Calculated properties

Ba2PtPdGa6 intermetallic (R-3m), (11-20) face, 13.1 Å thick film by r²SCAN (remark: doubtful: the cells may differ in a second way, such as a distortion that only some of them made, so their differences needn't come from the stated change) → surface energy 0.81 J/m²
bismuth vanadate (Pbcn) by HSE → energy of formation -2.00 eV per atom